Within DFT-r2SCAN, Sn4Co [P4/nbm] is found to have a lattice parameter a of 6.213 Å, a lattice parameter c of 5.768 Å, a density of 7.961 g cm⁻³, an average nearest-neighbor distance of 2.679 Å and a min. internuclear distance of 2.679 Å.

Within DFT-PBEsol, Zn5Hf4Ca [P4/mmm] is found to have a lowest zone-center optical phonon frequency (negative if imaginary) of 44.64 cm^-1.

Within DFT-HSE06, the (001) surface of Mn6Co5Ni [Immm] (12.0 Å film) is found to have a N(E) within ~0.2 eV of E_F of 0.352 states/eV per atom, a degree of spin polarisation around E_F of -46.60 % and a maximum atom-resolved spin moment of 3.917 Bohr magnetons.

The (110) surface of GaAl2P3 [C2221] (5.2 Å film) was studied in DFT-r2SCAN, where its valence band maximum below the vacuum level equals 5.96 eV.

A substitutional iodine impurity at the selenium site (site 4 of 7) in Bi8K2Se13 [P-1] (site fraction 1/26) was studied in r2SCAN+D3(BJ)-ATM, where its theoretical largest spacing between adjacent energy levels near the Fermi level equals 1.062 eV and its theoretical energy separation between the highest filled and lowest empty states equals 0.000 eV. As measured, undoped Bi8K2Se13 (phase not stated) has a band gap of 0.76 eV.

A neutral O interstitial in PbCd3S4 [Pm] (32-atom cell) was studied in DFT-HSE06, where its theoretical largest spacing between adjacent energy levels near the Fermi level equals 1.167 eV and its theoretical energy separation between the highest filled and lowest empty states equals 0.188 eV.

Within TM, Ag3Br4Cl [Cm] (remark: doubtful: it includes the strain energy of another functional's geometry) is found to have a ΔE_mix vs. C2/m Ag3Cl5 and C2/m Ag3Br5 of 0.787 meV atom⁻¹.

In2Ba3AsP3 [Cm] was studied in SevenNet-0 (machine-learned potential), where its formation energy from the elements equals -0.81 eV atom⁻¹.